Simulation summary

DFT (PBE) gives Zr$_2$CN (space group R$\bar{3}$m) (+1.5% biaxial strain in the (0001) plane) a calculated bandgap of 0.00 eV.

DFT (PBEsol) predicts that Co$_2$MoVP$_4$ (space group P$\bar{6}$m2) (+3% uniaxial strain along [0001]) has a calculated bandgap of 0.00 eV.